Calculated properties

| Compound | Space group | Case | Theory | N(E) within ~0.2 eV of E_F [states/eV per atom] |
|---|---|---|---|---|
| (010)-oriented Al5Ru6W surface | #65 | slab thickness = 19.0 Å | WC | 0.600 |